Simulation summary

formula & symmetry & case & method & remark & result \\
\hline
Ga3Se2S & P3m1 & at 3 GPa & r2SCAN+D3(BJ) & - & volume per atom 22 Å³/atom \\
HoSH & P-6m2 & - & DFT-PBEsol & - & magnetic moment 1.3 μB per atom \\
VPd3 & Pm-3m & - & r2SCAN+SOC & doubtful: the cells may be in different spin or electronic states, so their differences needn't come from the stated change & magnetic moment 0.4 μB per atom \\
bcc In & - & - & DFT (LDA) & doubtful & ⟨vF⟩ 15.71 10⁵ m/s \\